Within r²SCAN, an In atom (bonded to 6 O; 2.77 Å from the defect) at an O vacancy (charge +2; the missing O was bonded to 2 In and 1 Ga; nearest metals Ga at 2.6 Å, In at 2.6 Å, In at 2.8 Å, In at 3.2 Å and In at 3.4 Å) in amorphous In-Ga-O with In:Ga = 2:1 (remark: not checked against measurements; a learned potential made the glass; includes a lasting rearrangement of the glass; without the cell's charged background, about 0.2 eV higher per unit of positive charge; with the core hole its sign may differ) is found to have an In 1s binding energy shift without final-state effects, relative to the In average in the defect-free film of 0.50 eV and an In 1s BE shift (initial state only, same atom, defective minus pristine) of 0.39 eV.
AlAs (F-43m) with Se on 6.25% of the As sites (1.4×10²¹ cm⁻³) (periodic array of neutral dopants, at the undoped r2SCAN lattice, no spin-orbit coupling) was studied in HSE06 on r2SCAN geometries (remark: not checked against measurements), where its Fermi level relative to the conduction band minimum of the undoped host at the same electron concentration with a jellium background equals 0.514 eV.
Within ωB97X-D3(BJ), gaseous Al(CH3CH(CH3)O)(CH3CH2O)(CH3) is found to have a dipole moment μ of 1.33 D.
CH3CCH adsorbed on Al-terminated D023-ZrAl3(110) was studied in RPBE//rev-vdW-DF2 (remark: the same calculation in rev-vdW-DF2 missed its lab check on binding energies), where its G_ads (harmonic), 10 Pa, 200 °C equals -0.20 eV, its G_ads (harmonic), 10 Pa, 300 °C equals 0.07 eV and its G_ads (harmonic), 10 Pa, 400 °C equals 0.33 eV.
chlorine substituting for oxygen in amorphous gallium zinc oxide with Ga:Zn = 1:2 (O site originally coordinated by Ga (1.85 Å) and three Zn (2.01, 2.01, 2.10 Å), EF at the CBM, referenced to ½Cl2 and ½O2) was studied in DD-PBE0 (remark: a learned potential made the glass; not checked against measurements; one site in one model; may include the glass's own relaxation; the ion has left its site, so it's more like an interstitial near a neutral vacancy), where its energy of formation for charge state -1 equals 1.65 eV.
Within r2SCAN+rVV10, the band of the umbrella of CH3 bonded to Si (3 modes per cell) at the reacting site after the step SiMe3(NMe2) → SiMe3* + NMe2* on Mo(110), with half a layer of O in threefold hollows (2×1) (1.1 nm² cell) (remark: not checked against measurements; the product may have lower forms) is found to have an out-of-plane IR intensity per cell of 13 km/mol.
Within HSE06, a complex of a C dopant on a Si site and a Ge dopant on a Si site in quartz (SiO2) [P3221] (spin state with total moment 1 μB for defect charge +1 and 0 μB for defect charge 0) (remark: from an extrapolated curve; such values missed their lab check) is found to have an E_rel (q = +1, from the q = 0 geometry) of 2.11 eV.
Within r2SCAN+rVV10 on rev-vdW-DF2 geometries, an ordered monolayer of the carboxylic acid C5H10O2 (R-COOH → RCOO* + ½ H2, R = butyl) on bare WC(0001), ending in W (remark: not checked against measurements; a small difference, which magnifies errors; at one density or more, a carboxylate has bent over, and binds through its carbon too) is found to have an incremental reaction energy per added molecule (3.90 → 4.55 nm⁻², negative if exothermic) of -2.4 eV and an incremental reaction energy per added molecule (4.55 → 5.47 nm⁻², negative if exothermic) of -2.9 eV.
Within HSE06-D3(BJ)//r2SCAN+rVV10, the ligand transfer F* + HCOOH → HCOO* + HF, which hands HCOO to a top Al atom (originally bonded to 2 O and 2 F) on fluorinated α-Al2O3(0001), with 10.2 F per nm² (1.37 nm² cell) (remark: r2SCAN+rVV10 missed its lab check on barriers; a lower path may exist; the starting site has a lower form) is found to have a reaction barrier with respect to the adsorbed reactant of 1.30 eV, a saddle-point energy relative to the separated reactants of -0.32 eV, an ETS − E_products(ads) of 0.86 eV and a max_(i<j) (Ej − Ei) along the reaction path, including desorption of 1.30 eV.
Within transition-state theory on HSE06-D3(BJ)//r2SCAN+rVV10, the reaction N-H* + SnMe(NMe2)3 → N-SnMe(NMe2)2* + HNMe2 (first ligand exchange) on β-Si3N4(0001) (NH2: 6.0/nm², NH: 6.0/nm²) (simulation cell of area 1.50 nm²) (remark: r2SCAN+rVV10 missed its lab check on barriers) is found to have a log10 k for the surface reaction of the adsorbed reactant (k in s⁻¹, 100 °C) of 2.1, a log10 k for the surface reaction of the adsorbed reactant (k in s⁻¹, 200 °C) of 4.2, a log10 k for the surface reaction of the adsorbed reactant (k in s⁻¹, 300 °C) of 5.5 and a log10 k for the surface reaction of the adsorbed reactant (k in s⁻¹, 400 °C) of 6.5.
Within LDA, polar o-phase (Pca21) ZrO2 containing uncompensated O vacancies at a site concentration of 3.12% ((001) film strained +2% biaxially, Zr32O62 model cell, polarization reversed uniformly by way of the tetragonal structure) (remark: not checked against measurements; an electronic state is unsure; the tetragonal structure is distorted) is found to have a ΔE(reversed − initial), same dopant site occupancy of 0.3 meV per formula unit.
gaseous GaMe(OiPr) (name: isopropoxo(methyl)gallium) was studied in G0W0@ωB97X-D3(BJ)//ωB97X-D3(BJ) (remark: not checked against measurements), where its negative of the energy of occupied level 19 relative to vacuum, counted from the highest, degenerate levels grouped equals 25.8 eV, its negative of the energy of occupied level 20 relative to vacuum, counted from the highest, degenerate levels grouped equals 25.8 eV and its negative of the energy of occupied level 21 relative to vacuum, counted from the highest, degenerate levels grouped equals 29.9 eV.